Computed values

We ran PBE with ACBN0's U's on triclinic HSi2O3Br [P1] and found that its computed ACBN0 band gap is 6.63 eV.